First-principles data

Q: What does r²SCAN give for B substituting for Si at the Σ9 (221)[1-10] symmetric tilt grain boundary in fluorite CoSi2 (solute on the Si site 3.3 Å away from the interface plane, boundary area of 1.27 nm² per solute atom) (remark: not checked against measurements)?
A: The segregation energy E_seg (zero: solute substituting in bulk CoSi2, negative: bound) is -0.73 eV.

Q: What does r²SCAN give for S replacing Si at the coincidence-lattice interface between Ru(0001) and Si-terminated CoSi2(111) (0.86 nm² of interface per solute atom, supercell with 7:13 surface cells, rotation angle 5.2°, in-plane strains in Ru of 2% and 2%) (remark: not checked against measurements; an idealized interface, with no sites tried inside the Ru)?
A: The energy of the solute at its most stable segregation site minus that on a substitutional site in bulk CoSi2 is -0.54 eV.

Q: What does r²SCAN give for Cl substituting for Si at the coincidence interface of Si-terminated CoSi2(111) with N-terminated wurtzite AlN(000-1) (substituting for Si 1.5 Å from the interface plane, one solute atom per 1.10 nm², matched at 9:13 surface cells, rotated by 13.9°, AlN strained by 0.7% and 0.7%) (remark: not checked against measurements; an idealized interface, with no sites tried inside the AlN; may not be fully relaxed)?
A: The segregation energy E_seg (zero: solute substituting in bulk CoSi2, negative: bound) is -2.00 eV.

Task: estimate the r²SCAN result for Ti substituting for Co at the coincidence interface of Si-terminated CoSi2(111) with Ta-terminated WC-type TaN(0001) (solute at an Co site, 1.5 Å from the interface plane, 0.86 nm² of interface per solute atom, matching 7:12 surface unit cells, rotated 10.9°, TaN at -2.2% and -2.2% strain) (remark: not checked against measurements; an idealized interface, with no sites tried inside the TaN).
Answer: segregation energy E_seg (zero: solute substituting in bulk CoSi2, negative: bound) -0.83 eV

Task: estimate the r²SCAN result for the C_Si substitutional defect at the coincidence-site-lattice interface of Si-terminated CoSi2(111) with β-phase Si3N4(0001) (A = 0.49 nm² per solute, coincidence lattice of 4:1 surface meshes, azimuthal rotation 0°, Si3N4 strained by -1.2% and -1.2%) (remark: not checked against measurements; an idealized interface, with no sites tried inside the Si3N4).
Answer: energy of the solute at its most stable segregation site minus that on a substitutional site in bulk CoSi2 -0.88 eV

Q: What does r²SCAN give for P substituting for Co at the coincidence interface of Si-terminated CoSi2(111) with Si-terminated 3C-SiC(111) (solute at an Co site, 1.9 Å from the interface plane, 1.10 nm² of interface per solute atom, matching 9:13 surface unit cells, rotated 13.9°, SiC at 1.5% and 1.5% strain) (remark: not checked against measurements; an idealized interface, with no sites tried inside the SiC)?
A: The segregation energy E_seg (zero: solute substituting in bulk CoSi2, negative: bound) is -0.25 eV.